First-principles data

cubic Cs2NaGaCl6 in Fm-3m was studied in PBEsol (remark: doubtful), where its lowest q = 0 optical phonon frequency ν_opt (minus sign if imaginary) equals 47.11 1/cm.